Simulation summary

When the reaction [C2H3O2]* + Hf(MeCp)2Me2 → Me* + [C2H3O2]Hf(MeCp)2Me* (Hf(MeCp)2Me2 = dimethylbis(methylcyclopentadienyl)hafnium) at a full inhibitor layer of acetic acid (bound by AcOH + OH* → C2H3O2* + H2O; 6.7 per nm²) on amorphous HfO2 with 6.7 OH per nm² (1.19 nm² cell, gas at 10 Pa) is calculated with transition-state theory on rev-vdW-DF2//r²SCAN+rVV10 (remark: not checked against measurements; from a constrained structure, not a true saddle; one patch of a glass that a learned potential made; other bonds change too; with estimated vibrations), the log10 of the backward rate constant (s⁻¹) at 250 °C is 8.9.
When reacted FNO (split into F (on Cu) and NO (on Cu)) on clean (111) surface of copper (coverage 1.14 per nm²) is calculated with r²SCAN on r²SCAN+rVV10 geometries (remark: other products may be lower), the work function (WF) of the surface with the adsorbed species is 5.24 eV.
We ran DFT-r2SCAN on N on O's site in amorphous In-Ga-Zn oxide (In:Ga:Zn = 1:3:2) (charge -1, as a nitride ion, with N bonded to Ga at 1.86 Å, Zn at 1.89 Å, Zn at 1.93 Å, Zn at 1.94 Å) (remark: a learned potential made the glass) and found that its harmonic frequency of the defect's highest localized mode with the host clamped is 742 cm⁻¹ and its net Bader charge of that nitrogen atom is -1.56 e.
When the gas-phase reaction TeCl(OSiMe3) → TeCl + OSiMe3 is calculated with ωB97M-V//PBE0-D3(BJ) (remark: not checked against measurements; spin-orbit coupling is treated only roughly), the bond dissociation enthalpy, ΔH_298 is 272.8 kJ mol⁻¹, the Gibbs free energy of reaction at 298 K and 1 bar is 225 kJ mol⁻¹, the Gibbs free energy of reaction at 500 K and 1 bar is 190 kJ mol⁻¹ and the Gibbs free energy of reaction at 700 K and 1 bar is 155 kJ mol⁻¹.
When an O atom (neighbours Ga at 1.86 Å (which has 5 O), Zn at 1.88 Å (4 O), In at 2.20 Å (5 O); 3.08 Å from the defect) at an O vacancy (charge 0; the missing O was bonded to 3 In; nearest metals In at 1.8 Å, In at 2.0 Å, In at 2.6 Å, Ga at 3.4 Å and Ga at 4.0 Å) in amorphous mixed oxide of indium, gallium and zinc in the atomic proportions 1:2:1 is calculated with HSE06 on r²SCAN geometries (remark: such values missed their lab check; a learned potential made the glass; includes a lasting rearrangement of the glass), the C_Q(¹⁷O) is 3.91 MHz and the EFG asymmetry parameter η is 0.83.
We ran PBEsol ΔSCF on HSE06 geometries on an O atom (bonded to 1 Si at 1.59 Å and 1 Zr at 2.07 Å with an angle of 127°; 0.5 Å into the amorphous ZrO2 from the interface) in a stack of amorphous ZrO2 film on amorphous SiO2 (remark: atoms' shifts narrowly missed their lab check; one small model of the interface) and found that its O 1s core-electron binding energy shift (ΔCEBE), with the a-ZrO2 interior average set to zero is 0.23 eV, its initial-state ΔBE(O 1s) vs. mean line in the a-ZrO2 interior is -0.52 eV and its final-state contribution to the O 1s core-level shift relative to the mean line inside the amorphous ZrO2 is 0.75 eV.
We ran r²SCAN-D4/SMD//B3LYP-D4 on the reaction of the SiO2 model cluster SiF3-OSi(OH)3 with HF2⁻ and NH4⁺ in water that breaks the Si–O bond (3 further explicit waters, etchant at 1 mol/L, its parts already together, associative path) (remark: this method missed its lab check) and found that its effective activation Gibbs energy at 25 °C (maximum rise above the lowest preceding minimum, reactants included) is 20.9 kJ mol⁻¹ and its log10 of the per-bond transition state theory rate in s⁻¹ at 25 °C with 1 M preformed etchant complex is 9.1.
We ran ωB97X-D3(BJ) on gaseous TaCl4(dmae)⁻ (doublet, anion of: tetrachloro(2-dimethylaminoethoxo)tantalum) and found that its energy of zero-point vibrations is 4.134 eV.
We ran rev-vdW-DF2 on an antiparallel bilayer of WSi2N4 in AbBcBbA CbBaBbC stacking (sites lettered from the bottom, anions in capitals) (remark: not checked against measurements; sensitive to the choice of valence shells) and found that its energy relative to AbBcBbA BaAcAaB stacking is 39.14 meV per unit cell and its interlayer distance between facing atomic planes is 3.125 Å.
We ran r²SCAN with semicore states on an O atom (bonded to 2 In and 2 Zn at 1.98 to 2.17 Å) in amorphous In-Zn-O with In:Zn = 1:3 (defect-free, quenched sample 4) (remark: such values missed their lab check; a learned potential made the glass) and found that its C_Q(¹⁷O) is -1.13 MHz.
When F absorbed interstitially just under the (111) surface of Al (2.0 F atoms/nm², most stable site up to 2.15 Å deep) is calculated with rev-vdW-DF2 (remark: this method missed its lab check on pure metals), the E_abs of F (gas ref. HF − 0.5 H2, exothermic negative) is -0.01 eV.
When a Zn atom (neighbours O at 1.90, 1.93 and 2.00 Å; nearest metal Zn at 2.94 Å; 2.0 Å from the defect) at an O vacancy (charge +1; the missing O was bonded to 1 Ga and 2 Zn; nearest metals Ga at 1.8 Å, Zn at 2.0 Å, Zn at 2.2 Å, In at 2.9 Å and Ga at 3.4 Å) in amorphous mixed oxide of indium, gallium and zinc in the atomic proportions 5:1:3 is calculated with LAK on r²SCAN geometries (remark: a learned potential made the glass; this form is never the stable one in HSE06), the Ns↑ − Ns↓ in the atom's PAW sphere is 0.022 electrons, the atomic p spin population (PAW sphere) is 0.032 electrons and the d-orbital spin population in the atom's PAW sphere is 0.009 electrons.